First-principles data

| Formula | System | Functional | Remark | Calculated mean energy of the second-lowest majority-spin Mo d level in the gap (above the valence band edge) [eV] | Calculated bottom of the second-lowest majority-spin Mo d level in the gap (above the valence band edge) [eV] | Calculated top of the second-lowest majority-spin Mo d level in the gap (above the valence band edge) [eV] | Filling of the second-lowest majority-spin Mo d level in the gap [%] | Share on Mo of the second-lowest majority-spin Mo d level in the gap [%] |
|---|---|---|---|---|---|---|---|---|
| rutile GeO₂ (P42/mnm) doped with Mo on 6.25% of the Ge sites (2.2×10²¹ cm⁻³) | periodic dopants in the neutral charge state, lattice vectors of the r2SCAN-relaxed undoped host, spin-orbit effects omitted | LAK on r2SCAN geometries | not checked against measurements | 1.97 | 1.90 | 2.04 | 100 | 70 |